DFT-PBEsol predicts that polar orthorhombic (Pca21) HfO2 with La on 12.5% of the cation sites and W on 6.25% of the cation sites (stress-free, one quasi-random Hf26La4W2O64 cell, uniform polarization reversal with the polar and spacer layers swapping roles) (remark: not checked against measurements) has an energy of the switched state relative to the initial state, with the dopant sites unchanged of 12.3 meV per formula unit and a switched charge density along c divided by two (P$_{s}$) of 44.9 μC/cm2.
DFT-PBEsol gives Sc/F co-substituted polar orthorhombic HfO$_{2}$, Sc at 12.5% of the cation sublattice and F at 6.25% of the anion sublattice (at zero stress, one Hf$_{28}$Sc$_{4}$O$_{60}$F$_{4}$ SQS realization, spatially uniform switching, roles of polar and spacer layers exchanged) (remark: not checked against measurements) an energy of the switched state relative to the initial state, with the dopant sites unchanged of 57.5 meV per formula unit and a switched charge density along c divided by two (P$_{s}$) of 50.4 μC/cm2.
DFT (LDA) gives the polar Pca2₁ phase of HfO$_{2}$ with 3.12 cat.% Mg and compensating vacancies on 1.56% of O sites ((111) film, +3% biaxial strain, Hf$_{31}$MgO$_{63}$ SQS cell, homogeneous polarization switching with polar and spacer layers interchanged) (remark: not checked against measurements) an energy of the switched state relative to the initial state, with the dopant sites unchanged of 11.5 meV per formula unit and a switched charge density along c divided by two (P$_{s}$) of 45.3 μC/cm2.
r2SCAN+rVV10 gives Hf$_{0.5}$Zr$_{0.5}$O$_{2}$ (Pca2₁) doped with Si at 6.25% of the cation sublattice ((111) film, 0% biaxial strain, Hf$_{15}$Zr$_{15}$Si$_{2}$O$_{64}$ SQS cell, homogeneous polarization switching with polar and spacer layers interchanged) (remark: not checked against measurements) an energy of the switched state relative to the initial state, with the dopant sites unchanged of -2.2 meV per formula unit, a switched charge density along c divided by two (P$_{s}$) of 41.3 μC/cm2 and an out-of-plane component of the spontaneous polarization (P$_{s}$) of 24.2 μC/cm2.
DFT (LDA) gives ZrO$_{2}$:(Y,Nb) in the polar Pca2₁ phase, on 6.25% and 6.25% of cation sites respectively (unstressed, one Zr$_{28}$Y$_{2}$Nb$_{2}$O$_{64}$ SQS, uniform polarization inversion, polar → tetragonal → reversed polar) (remark: not checked against measurements) an energy of the switched state relative to the initial state, with the dopant sites unchanged of -3.0 meV per formula unit and a switched charge density along c divided by two (P$_{s}$) of 56.1 μC/cm2.
r2SCAN+rVV10 predicts that polar orthorhombic (Pca21) ZrO2 with uncompensated vacancies on 4.69% of the O sites (stress-free, Zr32O61 cell, uniform polarization reversal with the polar and spacer layers swapping roles) (remark: not checked against measurements; an electronic state is unsure; a structure wasn't relaxed in its final electronic state) has an energy of the switched state relative to the initial state, with the dopant sites unchanged of 23.2 meV per formula unit.
DFT (LDA) predicts that polar orthorhombic (Pca21) Hf0.5Zr0.5O2 with Ti on 6.25% of the cation sites ((001) film at +3% biaxial strain, one quasi-random Hf15Zr15Ti2O64 cell, uniform polarization reversal through the tetragonal structure) (remark: not checked against measurements; the tetragonal structure is no minimum here, so the path may pass by others) has an energy of the switched state relative to the initial state, with the dopant sites unchanged of 2.8 meV per formula unit and a switched charge density along c divided by two (P$_{s}$) of 43.7 μC/cm2.
r2SCAN+rVV10 gives HfO$_{2}$:(La,Nb) in the polar Pca2₁ phase, on 3.12% and 3.12% of cation sites respectively (at zero stress, one Hf$_{30}$LaNbO$_{64}$ SQS realization, spatially uniform switching, roles of polar and spacer layers exchanged) (remark: not checked against measurements) an energy of the switched state relative to the initial state, with the dopant sites unchanged of 0.6 meV per formula unit and a switched charge density along c divided by two (P$_{s}$) of 53.4 μC/cm2.
DFT-PBEsol predicts that Gd/F co-substituted polar orthorhombic Hf$_{0.5}$Zr$_{0.5}$O$_{2}$, Gd at 3.12% of the cation sublattice and F at 1.56% of the anion sublattice (at zero stress, one Zr$_{16}$Hf$_{15}$GdO$_{63}$F SQS realization, spatially uniform switching, roles of polar and spacer layers exchanged) (remark: not checked against measurements) has an energy of the switched state relative to the initial state, with the dopant sites unchanged of 15.6 meV per formula unit and a switched charge density along c divided by two (P$_{s}$) of 52.8 μC/cm2.
DFT-PBEsol gives polar orthorhombic (Pca21) ZrO2 with Y on 6.25% of the cation sites, compensating vacancies on 1.56% of the O sites and uncompensated vacancies on 3.12% of the O sites (stress-free, one quasi-random Zr30Y2O61 cell, uniform polarization reversal with the polar and spacer layers swapping roles) (remark: not checked against measurements; an electronic state is unsure) an energy of the switched state relative to the initial state, with the dopant sites unchanged of 11.1 meV per formula unit.
r2SCAN+rVV10 gives HfO$_{2}$ (Pca2₁) doped with Ce at 6.25% of the cation sublattice ((111) film, -1% biaxial strain, Hf$_{30}$Ce$_{2}$O$_{64}$ SQS cell, homogeneous polarization switching with polar and spacer layers interchanged) (remark: not checked against measurements) an energy of the switched state relative to the initial state, with the dopant sites unchanged of 0.0 meV per formula unit, a switched charge density along c divided by two (P$_{s}$) of 53.2 μC/cm2 and an out-of-plane component of the spontaneous polarization (P$_{s}$) of 31.4 μC/cm2.
r2SCAN+rVV10 gives HfO$_{2}$:(Gd,Nb) in the polar Pca2₁ phase, on 6.25% and 6.25% of cation sites respectively (unstressed, one Hf$_{28}$Gd$_{2}$Nb$_{2}$O$_{64}$ SQS, uniform polarization inversion, polar → tetragonal → reversed polar) (remark: not checked against measurements) an energy of the switched state relative to the initial state, with the dopant sites unchanged of -3.6 meV per formula unit and a switched charge density along c divided by two (P$_{s}$) of 53.7 μC/cm2.
r2SCAN+rVV10 predicts that HfO$_{2}$ in the polar orthorhombic Pca2_1 structure with Y replacing 3.12% and Sc replacing 3.12% of the cations, charge-balanced by vacancies on 1.56% of the O sites (at zero stress, one Hf$_{30}$YScO$_{63}$ SQS realization, spatially uniform switching, roles of polar and spacer layers exchanged) (remark: not checked against measurements) has an energy of the switched state relative to the initial state, with the dopant sites unchanged of 16.4 meV per formula unit and a switched charge density along c divided by two (P$_{s}$) of 50.5 μC/cm2.
DFT-PBEsol gives the polar Pca2₁ phase of Hf$_{0.5}$Zr$_{0.5}$O$_{2}$ with 3.12 cat.% Ca and compensating vacancies on 1.56% of O sites ((001) thin film, in-plane biaxial strain +1%, one Zr$_{16}$Hf$_{15}$CaO$_{63}$ quasirandom supercell, homogeneous ferroelectric switching with the path passing through the tetragonal polymorph) (remark: not checked against measurements; the tetragonal structure is no minimum here, so the path may pass by others) an energy of the switched state relative to the initial state, with the dopant sites unchanged of 13.8 meV per formula unit and a switched charge density along c divided by two (P$_{s}$) of 46.5 μC/cm2.
DFT (LDA) predicts that HfO$_{2}$ in the polar orthorhombic Pca2_1 structure with Mo replacing 6.25% of the cations and 3.12% of the cation sites left empty for charge compensation (at zero stress, one Hf$_{29}$Mo$_{2}$O$_{64}$ SQS realization, spatially uniform switching, roles of polar and spacer layers exchanged) (remark: not checked against measurements) has an energy of the switched state relative to the initial state, with the dopant sites unchanged of 6.6 meV per formula unit and a switched charge density along c divided by two (P$_{s}$) of 59.6 μC/cm2.
DFT-PBEsol predicts that the polar Pca2₁ phase of HfO$_{2}$ with 6.25 cat.% Al and compensating vacancies on 1.56% of O sites ((001)-oriented film at -3% epitaxial strain, biaxial, one Hf$_{30}$Al$_{2}$O$_{63}$ special quasirandom structure, uniform switching through the Pbcm phase, oxygen ions passing through the cation planes) (remark: not checked against measurements) has an energy of the switched state relative to the initial state, with the dopant sites unchanged of 15.9 meV per formula unit and a switched charge density along c divided by two (P$_{s}$) of 66.5 μC/cm2.
DFT (LDA) predicts that polar orthorhombic (Pca21) ZrO2 with Al on 12.5% of the cation sites and Ta on 12.5% of the cation sites (stress-free, one quasi-random Zr24Al4Ta4O64 cell, uniform polarization reversal with the polar and spacer layers swapping roles) (remark: not checked against measurements) has an energy of the switched state relative to the initial state, with the dopant sites unchanged of 7.2 meV per formula unit and a switched charge density along c divided by two (P$_{s}$) of 44.6 μC/cm2.
DFT (LDA) predicts that La/F co-substituted polar orthorhombic HfO$_{2}$, La at 12.5% of the cation sublattice and F at 6.25% of the anion sublattice (at zero stress, one Hf$_{28}$La$_{4}$O$_{60}$F$_{4}$ SQS realization, spatially uniform switching, roles of polar and spacer layers exchanged) (remark: not checked against measurements) has an energy of the switched state relative to the initial state, with the dopant sites unchanged of 73.3 meV per formula unit and a switched charge density along c divided by two (P$_{s}$) of 46.4 μC/cm2.
DFT-r2SCAN gives Hf$_{0.5}$Zr$_{0.5}$O$_{2}$:(Gd,Ta) in the polar Pca2₁ phase, on 6.25% and 6.25% of cation sites respectively (unstressed, one Hf$_{14}$Zr$_{14}$Gd$_{2}$Ta$_{2}$O$_{64}$ SQS, uniform polarization inversion, polar → tetragonal → reversed polar) (remark: not checked against measurements) an energy of the switched state relative to the initial state, with the dopant sites unchanged of -4.8 meV per formula unit and a switched charge density along c divided by two (P$_{s}$) of 50.9 μC/cm2.
DFT-r2SCAN predicts that polar orthorhombic (Pca21) Hf0.5Zr0.5O2 with Ga on 6.25% of the cation sites and compensating vacancies on 1.56% of the O sites ((001) film at +1% biaxial strain, one quasi-random Hf15Zr15Ga2O63 cell, uniform polarization reversal through the tetragonal structure) (remark: not checked against measurements; the tetragonal structure is distorted) has an energy of the switched state relative to the initial state, with the dopant sites unchanged of 30.3 meV per formula unit and a switched charge density along c divided by two (P$_{s}$) of 38.4 μC/cm2.
DFT (LDA) gives Hf$_{0.5}$Zr$_{0.5}$O$_{2}$ (Pca2₁) doped with Ge at 6.25% of the cation sublattice ((111) film, 0% biaxial strain, Hf$_{15}$Zr$_{15}$Ge$_{2}$O$_{64}$ SQS cell, homogeneous polarization switching with polar and spacer layers interchanged) (remark: not checked against measurements) an energy of the switched state relative to the initial state, with the dopant sites unchanged of 0.1 meV per formula unit and a switched charge density along c divided by two (P$_{s}$) of 49.0 μC/cm2.
DFT (LDA) predicts that Hf$_{0.5}$Zr$_{0.5}$O$_{2}$ (Pca2₁) doped with Ge at 6.25% of the cation sublattice (at zero stress, one Hf$_{15}$Zr$_{15}$Ge$_{2}$O$_{64}$ SQS realization, spatially uniform switching, roles of polar and spacer layers exchanged) (remark: not checked against measurements) has an energy of the switched state relative to the initial state, with the dopant sites unchanged of 0.0 meV per formula unit and a switched charge density along c divided by two (P$_{s}$) of 48.6 μC/cm2.
DFT-r2SCAN predicts that polar orthorhombic (Pca21) Hf0.5Zr0.5O2 with Nb on 12.5% of the cation sites and N on 6.25% of the anion sites (stress-free, one quasi-random Hf14Zr14Nb4O60N4 cell, uniform polarization reversal with the polar and spacer layers swapping roles) (remark: not checked against measurements) has an energy of the switched state relative to the initial state, with the dopant sites unchanged of 28.7 meV per formula unit and a switched charge density along c divided by two (P$_{s}$) of 53.9 μC/cm2.
DFT (LDA) gives Hf$_{0.5}$Zr$_{0.5}$O$_{2}$ (Pca2₁) doped with Ce at 6.25% of the cation sublattice ((001) thin film, in-plane biaxial strain +2%, one Hf$_{15}$Zr$_{15}$Ce$_{2}$O$_{64}$ quasirandom supercell, homogeneous ferroelectric switching with the path passing through the tetragonal polymorph) (remark: not checked against measurements; the tetragonal structure is no minimum here, so the path may pass by others) an energy of the switched state relative to the initial state, with the dopant sites unchanged of 2.8 meV per formula unit and a switched charge density along c divided by two (P$_{s}$) of 47.9 μC/cm2.
r2SCAN+rVV10 predicts that polar orthorhombic (space group No. 29) Hf$_{0.5}$Zr$_{0.5}$O$_{2}$ with Ge on 3.12% of cation sites and uncompensated V_O on 3.12% of the O sublattice (at zero stress, one Zr$_{16}$Hf$_{15}$GeO$_{62}$ SQS realization, spatially uniform switching, roles of polar and spacer layers exchanged) (remark: not checked against measurements) has an energy of the switched state relative to the initial state, with the dopant sites unchanged of -0.5 meV per formula unit and a switched charge density along c divided by two (P$_{s}$) of 49.8 μC/cm2.
DFT (LDA) predicts that the polar Pca2₁ phase of Hf$_{0.5}$Zr$_{0.5}$O$_{2}$ with 3.12 cat.% Pb and compensating vacancies on 1.56% of O sites (at zero stress, one Zr$_{16}$Hf$_{15}$PbO$_{63}$ SQS realization, spatially uniform switching, roles of polar and spacer layers exchanged) (remark: not checked against measurements) has an energy of the switched state relative to the initial state, with the dopant sites unchanged of 26.1 meV per formula unit and a switched charge density along c divided by two (P$_{s}$) of 52.6 μC/cm2.
DFT-r2SCAN predicts that Hf$_{0.5}$Zr$_{0.5}$O$_{2}$ in the polar orthorhombic Pca2_1 structure with La replacing 3.12% and Al replacing 3.12% of the cations, charge-balanced by vacancies on 1.56% of the O sites (at zero stress, one Hf$_{15}$Zr$_{15}$LaAlO$_{63}$ SQS realization, spatially uniform switching, roles of polar and spacer layers exchanged) (remark: not checked against measurements) has an energy of the switched state relative to the initial state, with the dopant sites unchanged of 13.7 meV per formula unit and a switched charge density along c divided by two (P$_{s}$) of 45.4 μC/cm2.
r2SCAN+rVV10 gives the polar Pca2₁ phase of Hf$_{0.5}$Zr$_{0.5}$O$_{2}$ with 6.25 cat.% Sc and compensating vacancies on 1.56% of O sites ((111) film, +3% biaxial strain, Hf$_{15}$Zr$_{15}$Sc$_{2}$O$_{63}$ SQS cell, homogeneous polarization switching with polar and spacer layers interchanged) (remark: not checked against measurements) an energy of the switched state relative to the initial state, with the dopant sites unchanged of -0.2 meV per formula unit, a switched charge density along c divided by two (P$_{s}$) of 39.3 μC/cm2 and an out-of-plane component of the spontaneous polarization (P$_{s}$) of 22.1 μC/cm2.
DFT-PBEsol predicts that the polar Pca2₁ phase of ZrO$_{2}$ with 3.12 cat.% Mg and compensating vacancies on 1.56% of O sites ((001) film, +1% biaxial strain, Zr$_{31}$MgO$_{63}$ SQS cell, homogeneous polarization switching with polar and spacer layers interchanged) (remark: not checked against measurements) has an energy of the switched state relative to the initial state, with the dopant sites unchanged of 15.8 meV per formula unit and a switched charge density along c divided by two (P$_{s}$) of 46.8 μC/cm2.
DFT (LDA) predicts that Ta/N co-substituted polar orthorhombic ZrO$_{2}$, Ta at 12.5% of the cation sublattice and N at 6.25% of the anion sublattice (at zero stress, one Zr$_{28}$Ta$_{4}$O$_{60}$N$_{4}$ SQS realization, spatially uniform switching, roles of polar and spacer layers exchanged) (remark: not checked against measurements) has an energy of the switched state relative to the initial state, with the dopant sites unchanged of 36.4 meV per formula unit and a switched charge density along c divided by two (P$_{s}$) of 59.1 μC/cm2.
DFT-PBEsol predicts that ZrO$_{2}$ (Pca2₁) doped with Sn at 6.25% of the cation sublattice (at zero stress, one Zr$_{30}$Sn$_{2}$O$_{64}$ SQS realization, spatially uniform switching, roles of polar and spacer layers exchanged) (remark: not checked against measurements) has an energy of the switched state relative to the initial state, with the dopant sites unchanged of 0.0 meV per formula unit and a switched charge density along c divided by two (P$_{s}$) of 52.3 μC/cm2.
DFT (LDA) gives ZrO$_{2}$ (Pca2₁) doped with Ti at 18.8% of the cation sublattice (at zero stress, one Zr$_{26}$Ti$_{6}$O$_{64}$ SQS realization, spatially uniform switching, roles of polar and spacer layers exchanged) (remark: not checked against measurements) an energy of the switched state relative to the initial state, with the dopant sites unchanged of -3.1 meV per formula unit and a switched charge density along c divided by two (P$_{s}$) of 57.0 μC/cm2.